Formula  System  Method  Remark  Result
amorphous TiO2 with 4.1 OH per nm², carrying the product of O-H* + MoOCl4 → O-MoOCl3* + HCl  H2 adsorbed, 1.46 nm² cell, gas at 10 Pa  transition-state theory on ωB97M-V//r2SCAN+rVV10  not checked against measurements; one patch of a glass that a learned potential made  log10(θ) at adsorption-desorption equilibrium for the intact molecule, 250 °C, reactions ignored -7.4
bare (111) face of copper  tricarbonyl(1,3-cyclohexadiene)ruthenium adsorbed on a full inhibitor layer of pyridine (bound by pyridine → C5H4N* + ½ H2; 4.7 per nm²), less one molecule per cell,, 1.48 nm² cell  transition-state theory on rev-vdW-DF2//r2SCAN+rVV10  not checked against measurements; with estimated vibrations  log10 of the rate coefficient for molecular desorption in s⁻¹ at 150 °C 12.6